First-principles data

Formula  System  Theory  Remark  Result
a free-standing (100) film of 6 cation layers cut from polar orthorhombic (Pca21) ZrO2  polar axis c, 1×2 cell, bare, doped with 1 Be for Zr and 1 O vacancy per 51 Å² cell, dopants in the outermost cation layer  r²SCAN on r²SCAN+rVV10 geometries  not checked against measurements  solution energy (taking up wurtzite BeO and giving off monoclinic ZrO2) 0.368 eV per Be; change on doping in the vacuum-level step (face near the dopants minus far face) 0.08 eV
vacuum-separated HfO₂ (001) slab containing 6 cation layers and constructed from the monoclinic structure (space group P21/c)  unpassivated slab, 2×1 in-plane supercell, 1 Be in place of Hf and 1 missing O per 53 Å², dopants in the second cation plane  one-shot HSE06 on r²SCAN+rVV10 orbitals and geometries  not checked against measurements  solution energy (taking up wurtzite BeO and giving off monoclinic HfO2) 1.709 eV per Be